tetragonal ScFeSi(100) surface [#139], 5.8 Å film / DFT (PBEsol) / ⟨dNN⟩ 2.411 Å / film thickness (nucleus to nucleus) 3.899 Å / separation of the closest pair of atoms 2.264 Å
tetragonal RaAgPoF(100) surface [#129], 9.4 Å film / hybrid DFT (HSE06) / ⟨dNN⟩ 2.739 Å / film thickness (nucleus to nucleus) 7.890 Å / separation of the closest pair of atoms 2.574 Å
Mg₃Hf₂TiN₆, (100)-oriented slab, about 13 Å thick (on the ordered crystal's own axes), with Zn for the outermost Mg / DFT (PBEsol) / ⟨dNN⟩ 2.108 Å / distance between the outermost atomic planes 11.02 Å / first-neighbor distance from a substitutional site to the film's host atoms 2.123 Å
hexagonal EuPdP(112̄0) surface [#194], 6.2 Å film / DFT (PBEsol) / ⟨dNN⟩ 2.556 Å / film thickness (nucleus to nucleus) 4.224 Å / separation of the closest pair of atoms 2.337 Å
tetragonal Ti₄IrRh(110) surface [#123], 8.6 Å film / DFT (r2SCAN) / ⟨dNN⟩ 2.582 Å / film thickness (nucleus to nucleus) 6.568 Å / separation of the closest pair of atoms 2.561 Å
monoclinic CsAsF₄(100) surface [#5], 19.0 Å film / hybrid DFT (HSE06) / ⟨dNN⟩ 2.023 Å / film thickness (nucleus to nucleus) 17.75 Å / separation of the closest pair of atoms 1.747 Å
hexagonal LaSeF(112̄0) surface [#194], 6.3 Å film / DFT (r2SCAN) / ⟨dNN⟩ 2.509 Å / film thickness (nucleus to nucleus) 5.050 Å / separation of the closest pair of atoms 2.178 Å
trigonal CsVMo₂O₈(101̄0) surface [#164], 14.7 Å film / DFT (r2SCAN) / ⟨dNN⟩ 1.851 Å / film thickness (nucleus to nucleus) 12.87 Å / separation of the closest pair of atoms 1.591 Å
MgNbCo2 [P4/mmm], (110) surface, 4.3 Å film / DFT (PBEsol) / ⟨dNN⟩ 2.412 Å / film thickness (nucleus to nucleus) 2.420 Å / separation of the closest pair of atoms 2.331 Å
triclinic InSb₂Se(010) surface [#2], 20.9 Å film / hybrid DFT (HSE06) / ⟨dNN⟩ 2.747 Å / film thickness (nucleus to nucleus) 20.14 Å / separation of the closest pair of atoms 2.665 Å
rhombohedral LaAg₈Te₆(112̄0) surface [#148], 7.6 Å film / DFT (PBEsol) / ⟨dNN⟩ 2.739 Å / film thickness (nucleus to nucleus) 7.076 Å / separation of the closest pair of atoms 2.603 Å
TiPd2Zn3 [P4mm], (110) surface, 9.0 Å film / DFT (r2SCAN) / ⟨dNN⟩ 2.601 Å / film thickness (nucleus to nucleus) 7.094 Å / separation of the closest pair of atoms 2.547 Å
orthorhombic Sr₂Pd₂Ga(100) surface [#43], 5.1 Å film / DFT (PBEsol) / ⟨dNN⟩ 2.687 Å / film thickness (nucleus to nucleus) 4.400 Å / separation of the closest pair of atoms 2.441 Å
trigonal Ni₂Ag₂In₅Bi(112̄0) surface [#156], 4.5 Å film / DFT (r2SCAN) / ⟨dNN⟩ 2.654 Å / film thickness (nucleus to nucleus) 3.759 Å / separation of the closest pair of atoms 2.534 Å
TiIr2RhAl4 [R-3m], (11-20) surface, 4.3 Å film / DFT (r2SCAN) (remark: not the ground state) / ⟨dNN⟩ 2.546 Å / film thickness (nucleus to nucleus) 2.925 Å / separation of the closest pair of atoms 2.511 Å
monoclinic CoTeBr [#12], freestanding sheet, 2 layers / r2SCAN+rVV10 / ⟨dNN⟩ 2.495 Å / distance between the outermost atomic planes 8.835 Å / average interlayer distance d 6.049 Å
tetragonal HfIr₂In(100) surface [#139], 6.4 Å film / DFT (r2SCAN) / ⟨dNN⟩ 2.723 Å / film thickness (nucleus to nucleus) 5.265 Å / separation of the closest pair of atoms 2.644 Å
Hf6In2S [Fm-3m], (111) surface, 5.3 Å film / DFT (r2SCAN) / ⟨dNN⟩ 2.585 Å / film thickness (nucleus to nucleus) 2.715 Å / separation of the closest pair of atoms 2.409 Å
full-Heusler Rh₂NiSn(110) surface, 8.6 Å film / DFT (PBEsol) / ⟨dNN⟩ 2.594 Å / film thickness (nucleus to nucleus) 6.856 Å / separation of the closest pair of atoms 2.566 Å
Hf5RuRh4 [P4/mmm], (110) surface, 9.3 Å film / DFT (r2SCAN) / ⟨dNN⟩ 2.699 Å / film thickness (nucleus to nucleus) 7.076 Å / separation of the closest pair of atoms 2.595 Å
orthorhombic CaY₂Au₂CuIn₃(110) surface [#38], 3.6 Å film / DFT (r2SCAN) / ⟨dNN⟩ 2.728 Å / film thickness (nucleus to nucleus) 2.118 Å / separation of the closest pair of atoms 2.590 Å
tetragonal PrZnSbO(101) surface [#129], 7.5 Å film / DFT (PBEsol) / ⟨dNN⟩ 2.434 Å / film thickness (nucleus to nucleus) 7.431 Å / separation of the closest pair of atoms 2.204 Å
orthorhombic MoSi₂(001) surface [#62], 4.2 Å film / DFT (r2SCAN) / ⟨dNN⟩ 2.460 Å / film thickness (nucleus to nucleus) 2.597 Å / separation of the closest pair of atoms 2.445 Å
TaPtS2Se2 [Cm], sheet, 4 layers / r2SCAN+D3(BJ) / ⟨dNN⟩ 2.437 Å / distance between the outermost atomic planes 20.98 Å / average interlayer distance d 5.925 Å